Computed values

Within r²SCAN+rVV10, the AbBcA BaCcB → AbBcA CbAaC sliding pathway of bilayer α-In2Se3 with its four-coordinate sides on the outside (layers pressed together at 1 GPa, registry given from bottom to top, anions as capital letters) (remark: not checked against measurements; a layer's own planes slip at some shifts, so it may keep its form only by symmetry) is found to have an a (constrained to the monolayer lattice constant aML) of 4.028 angstrom, a change in the electrostatic potential rise from the vacuum below to the vacuum above of -53.1 mV, a switchable vertical polarization in 2D (half the absolute difference in areal dipole density between the two states) of 0.235 pC/m and a peak shear stress between the layers of 520 MPa. LiAg2Al (space group Fm-3m, #225) (J ⟂ [1-10] within the (110) surface plane, single crystal, Fuchs-Sondheimer-type diffuse surfaces with p = 0) was studied in r²SCAN + a Boltzmann size-effect model (remark: not checked against measurements; its bulk resistivity comes from a calculation that missed its lab check), where its resistivity at 295 K for a film thickness of 5 nm equals 10.9 micro-ohm cm, its resistivity at 295 K for a film thickness of 10 nm equals 8.18 micro-ohm cm and its resistivity at 295 K for a film thickness of 20 nm equals 6.57 micro-ohm cm. Within rev-vdW-DF2//r²SCAN+rVV10, the reaction HI(g) → I(surface) + 1/2 H2(g) on I-covered NiAl(110) at a coverage of 4.3 I atoms/nm², starting from the clean surface (periodic surface cell, 0.92 nm² in area) (remark: r2SCAN+rVV10 missed its lab check) is found to have a ΔEr averaged over coverage from 0 to this value of -1.60 eV. SiCl2(ads) on Si-terminated TiSi2(111), C54 phase was studied in RPBE//rev-vdW-DF2 (remark: the same calculation in rev-vdW-DF2 missed its lab check), where its adsorption energy (negative values indicate binding) equals -1.26 eV and its energy of formation from HCl(g), SiH4(g) and H2(g) equals -1.34 eV. Within ωB97X-D3(BJ), gaseous TaCl4(OEt)⁻ (doublet, anion of: tetrachloro(ethoxo)tantalum) is found to have a Ta Hirshfeld charge of 0.48 e, a minimum Hirshfeld charge on a single Cl atom of -0.36 e, a highest Hirshfeld charge on any Cl atom of -0.29 e, a net charge on the OC2H5 ligand from Hirshfeld population analysis of -0.20 e, an integrated spin density on the Ta atom (Hirshfeld partitioning) of 0.78 and a minimum Hirshfeld spin population on any Cl atom of 0.05. W (space group Im-3m, #229) (uniaxial deformation normal to the (110) planes, Poisson effect suppressed) was studied in r²SCAN (remark: past the first instability in r2SCAN), where its E_strain at tensile strain ε = 24% equals 899.7 meV per atom, its E_strain at tensile strain ε = 27% equals 1065.9 meV per atom, its E_strain at tensile strain ε = 30% equals 1232.8 meV per atom and its E_strain at tensile strain ε = 33% equals 1397.8 meV per atom. Within PBEsol ΔSCF on r²SCAN+rVV10 geometries, an S atom (bonded to 2 Si of the surface) of adsorbed atomic S on H/Si(100)-(2×1) (1 ML, one H per dimer atom) (surface coverage 0.85 nm⁻²) (remark: not checked against measurements; a bond of the surface opens) is found to have a S 2p3/2 core-level shift with respect to S bound to 2 H atoms in gaseous H2S of -3.60 eV. Interstitial H next to interstitial N in wurtzite GaN (space group P63mc) (charge +1, spin 1/2, about C1 symmetry, nucleus: Ga with 4 N at 1.91 to 1.92 Å, 1.91 Å from the atom with the most spin) was studied in HSE (remark: the isotropic part lacks core polarization), where its principal value of A(⁶⁹Ga) closest to zero equals -64.8 MHz, its ⁶⁹Ga principal hyperfine coupling constant (second largest in magnitude) equals -66.4 MHz and its largest-magnitude principal value of the ⁶⁹Ga hyperfine tensor equals -71.1 MHz. wurtzite GaN with Gd on 33.3% of the cation sites ((0001) film at -3% biaxial strain, one quasi-random Ga32Gd16N48 cell, single domain) was studied in GGA-PBEsol (remark: not checked against measurements), where its elastic modulus C11 equals 215 GPa, its elastic modulus C12 equals 119 GPa, its elastic modulus C13 equals 117 GPa, its elastic modulus C33 equals 257 GPa and its elastic modulus C44 equals 35 GPa. Within LAK on r²SCAN geometries, a Ga atom (bonded to 4 O at 1.81 to 1.92 Å) (the lower in coupling of 2 such) in non-crystalline Ga-Zn oxide of metal composition Ga:Zn = 1:2 (defect-free quenched configuration #1) (remark: such values missed their lab check; a learned potential made the glass; the sign means little, as η is near 1) is found to have a C_Q(⁷¹Ga) of -25.3 MHz. Within r²SCAN + transition-state theory with a kT/h prefactor, O-vacancy defect near the interface of an amorphous HfO2 film on amorphous InGa3Zn2O8 (2.0 Å into the amorphous HfO2 from interface 2, total charge +1, reaction: H in the O vacancy → the vacancy + H on a nearby anion) (remark: one path at one site in one model; may include a change elsewhere in the stack; not checked against measurements) is found to have a log10 of the ZPE-corrected forward rate constant in s⁻¹ at 125 °C of -16.5 and a log10 of the ZPE-corrected forward rate constant in s⁻¹ at 400 °C of -4.3. Within HSE06-D3(BJ)//r²SCAN+rVV10 with a ωB97M-V cluster correction, the etch step (*O)2SiF2 + SF4(g) → (*O)SiF3 + *OSF3 (SF4 breaking the Si-O back bond) on α-quartz SiO2(0001) surface with 9.7 geminal OH groups per nm² (simulation box with 1.44 nm² in-plane area) (remark: not checked against measurements) is found to have a binding energy of the reactant to the surface (negative if bound) of -0.49 eV and a ΔE (separated reactants → product) of 1.61 eV. gaseous GaMe2(NH3) (name: amminedimethylgallium) was studied in r²SCAN-D4//ωB97X-D3(BJ) (remark: not checked against measurements), where its IP_vert equals 6.08 eV, its first adiabatic ionization energy equals 4.99 eV, its vertical electron affinity EA_v equals 0.09 eV, its EA_ad (anion is a loosely bound fragment complex) equals 0.54 eV and its anion vertical detachment energy (anion consists of loosely bound fragments) equals 1.37 eV. interstitial O near the interfaces of HfO2 over SiO2 on Si(001) (6.5 Å into the Si from interface 1, the upper (001) face of Si against SiO2, bonded to 2 Si at charge 0, Fermi level at the VBM of Si, against O2 molecules) was studied in HISS (remark: one site in one model; not converged with the cell's size; not checked against measurements), where its formation energy, charge state 0 equals -3.00 eV. the ionizing electron–Au(N2) collision yielding N2⁺ + Au + 2e in the gas phase was studied in ωB97M-V//ωB97X-D3(BJ) (remark: not checked against measurements; unsure, as CCSD(T) disagrees), where its reaction threshold energy from thermochemistry at 0 K equals 15.98 eV. an isolated system of one neutral molybdenum atom and one neutral tantalum atom (energy: CM frame, scattering: classical, potential: repulsive part, state: lowest found) was studied in scalar-relativistic ωB97M-V (remark: not checked against measurements), where its MTCS at 100 eV equals 4.62 Å², its MTCS at 300 eV equals 3.16 Å², its MTCS at 1000 eV equals 1.88 Å² and its MTCS at 3000 eV equals 1.06 Å². Within HSE, a C monovacancy in 4H-SiC (most favourable atomic arrangement for each defect charge) (remark: not checked against measurements) is found to have a (+1/0) charge transition level above the VBM at -1.5% hydrostatic volume change of 1.737 eV, a (+1/0) charge transition level above the VBM at +1.5% hydrostatic volume change of 1.776 eV, a (+1/0) charge transition level above the VBM at +2% biaxial strain in the (001) plane of 1.720 eV, a (+1/0) charge transition level above the VBM at -1% strain under uniaxial stress along [100], most favorable defect orientation of 1.615 eV and a (+1/0) charge transition level above the VBM at +1% strain under uniaxial stress along [100], most favorable defect orientation of 1.697 eV. the scission of the silicon–oxygen bond in SiF3-OGe(OH)3 (a molecular model for the oxide of SiGe) by HF in water (3 added explicit waters, c(etchant) = 1 mol/L, along the associative path) was studied in ωB97M-V/C-PCM//B3LYP-D4 (remark: this method missed its lab check), where its Gibbs free energy of activation ΔG‡ at 25 °C for the greatest climb from the reactants or any previously reached minimum equals 42.5 kJ/mol and its log₁₀(k_TST/s⁻¹) per bond (25 °C, [etchant] = 1 M) equals 5.3. Within rev-vdW-DF2, a bilayer of MoSSe (S-Mo-Se from the bottom) on MoSSe (Se-Mo-S from the bottom) sliding from AbA BcB to AbA CaC stacking (registry given bottom first, anions in caps) (remark: the same calculation in r2SCAN+rVV10 missed its lab check; sensitive to the choice of valence shells) is found to have a Frenkel–Kontorova soliton width for a shear wall of 3.68 nm. Within r²SCAN, an O atom (bonded to 3 Ga at 1.81 to 2.03 Å) in amorphous Ga2O3 (defect-free, quenched sample 3) (remark: such values missed their lab check; a learned potential made the glass) is found to have a ¹⁷O C_Q of 4.75 MHz and a quadrupolar asymmetry parameter ηQ of 0.53. Within r²SCAN ΔSCF on r²SCAN+rVV10 geometries, a surface O atom (bonded to Hf, and to W of the adsorbate; 0.9 Å below the adsorbate-free surface's top heavy atom) beside intact adsorbed WF6 on a-HfO2 functionalized with OH at 6.7 groups/nm² (surface coverage 0.84 nm⁻²) (remark: its lab check passed, but had no case like this; one small patch, and a learned potential made the glass; partly dissociated, with a bond stretched by over 18%; a bond of the surface opens) is found to have an O 1s core ionization energy (relative to the vacuum level of the surface with no adsorbate, calibrated using one experimental peak) of 535.93 eV, an O 1s binding energy shift relative to the substrate peak of 1.58 eV, an initial-state component of the O 1s binding energy shift with respect to the substrate line of 1.34 eV and an O 1s core-level shift from the substrate line (final-state part only) of 0.24 eV. Within harmonic transition-state theory on r²SCAN+rVV10//rev-vdW-DF2, the reaction Ru(EtCp)(dmpd)* → Ru(EtCp)* + dmpd* on Ru(0001) precovered with 0.6 dmpd per nm² (1.59 nm² cell, dmpd: 2,4-dimethylpentadienyl) (remark: the same calculation in rev-vdW-DF2 missed its lab check on clean surfaces' barriers; the path may rise further; only an estimate, as no saddle converged; may be too fast, as any rise to the separated fragments isn't counted; further bonds break past the saddle) is found to have a base-10 logarithm of the forward reaction rate constant in s⁻¹ at 200 °C of 3.2, a base-10 logarithm of the forward reaction rate constant in s⁻¹ at 300 °C of 4.7 and a base-10 logarithm of the forward reaction rate constant in s⁻¹ at 400 °C of 5.7. Within ωB97M-V//r²SCAN+rVV10, the reaction O-H* + HfCl4 → O-HfCl3* + HCl at a full inhibitor layer of butanethiol (bound by BuSH + OH* → C4H9S* + H2O; 3.0 per nm²), less one molecule per cell, on hydroxylated monoclinic ZrO2 (-111) surface with a bridging OH density of 4.5 nm⁻² (1.33 nm² of surface per supercell) (remark: not checked against measurements) is found to have a reaction energy including product desorption, relative to the separated reactants of -1.48 eV. F occupying the oxygen site in amorphous 2:3:1 In-Ga-Zn oxide was studied in DD-PBE0 (remark: a learned potential made the glass; not checked against measurements; some of its traps are shallow in r2SCAN, and may ionise in a larger cell), where its SD of the (+1/-1) CTL over sites equals 0.41 eV.